| compound | case | method | remark | E(q) − [E(q+1) + E(q−1)]/2 (positive means charge state q is never stable) [eV] |
|---|---|---|---|---|
| amorphous Ga-Zn-O with Ga:Zn = 1:2 | O vacancy (charge +1; the missing O was bonded to 2 Ga and 2 Zn; nearest metals Zn at 1.7 Å, Ga at 1.8 Å, Ga at 2.2 Å, Zn at 2.9 Å and Ga at 3.6 Å) | HSE | not checked against measurements; a learned potential made the glass | 1.15 |
| a-InGaZnO4 obtained at a quenching rate of 270 K ps⁻¹ | O vacancy holding one H (charge 0; as H on metal; the missing O was bonded to 2 In and 2 Zn; nearest metals Zn at 1.7 Å, Zn at 1.8 Å, Ga at 2.7 Å, In at 2.7 Å and Ga at 3.3 Å) | HSE | not checked against measurements; a learned potential made the glass; it may ionize in a larger cell | 1.26 |
| a-In–Ga–Zn–O with cation ratio In:Ga:Zn = 4:2:3 | O vacancy (charge +1; the missing O was bonded to 1 In, 1 Ga and 1 Zn; nearest metals Ga at 1.9 Å, Zn at 2.4 Å, In at 2.5 Å, Zn at 2.9 Å and In at 3.5 Å) | HSE | not checked against measurements; a learned potential made the glass; it may ionize in a larger cell | 0.36 |